First-principles data

Formula; Space group; Case; Functional; Remark; Specific surface energy [J m-2]
YPd3Au4; Immm; (010) surface, 10.3 Å film; PBEsol; -; 1.44
ZnHf₂C (001); Cmcm, orthorhombic; 6.7 Å film; vdW-DF3-opt1; doubtful: it includes the strain energy of another functional's geometry; 1.97
strontium monofluorophosphate (SrPO₃F); P2₁/c, monoclinic; (001)-oriented surface, 3.4 Å film; SevenNet-0 (machine-learned potential); -; 0.27
Sc₂NS (11-20); P6₃/mmc, hexagonal; 5.0 Å film; PBEsol; -; 1.83
SnTi₂ (001); Pnma, orthorhombic; 12.8 Å film; PET-OMat-S (machine-learned potential); -; 1.68
Nb₂Hf₂CN₃ (110); P2/m, monoclinic; 10.7 Å film; PET-OMat-S (machine-learned potential); -; 1.65
RhMgSi₂ (010); Cmcm, orthorhombic; 17.9 Å film; HSE06; doubtful: it includes the strain energy of another functional's geometry; 1.23
AlPrH₆ (11-20); R-3m, rhombohedral; 12.6 Å film; r²SCAN; doubtful: it includes the strain energy of another functional's geometry; 0.47
Au₂Nb (10-10); P6/mmm, hexagonal; 4.0 Å film; WC; doubtful: it includes the strain energy of another functional's geometry; 1.96
AuSb (001); Pnma, orthorhombic; 11.2 Å film; r²SCAN; doubtful; 0.44
NbHf₃C₂Si₂ (11-20); P3m1, trigonal; 8.0 Å film; PET-OMat-S (machine-learned potential); -; 1.99
ZrHf₂N (100); Cmmm, orthorhombic; 4.8 Å film; N12; doubtful: it includes the strain energy of another functional's geometry; 1.97
gallium tantalate (GaTaO₄); C2/m, monoclinic; (001)-oriented surface, 19.1 Å film; SOGGA; -; 0.54
magnesium zirconate (MgZrO₃); R-3, rhombohedral; (0001)-oriented surface, 9.4 Å film; r²SCAN+D3(BJ)-ATM; -; 1.48
BiIn₂Au₃ (010); Cmcm, orthorhombic; 3.8 Å film; PBEsol; -; 0.63
Mo₄W₃Ta₂ (11-20); P-3m1, trigonal; 6.7 Å film; r²SCAN; -; 3.32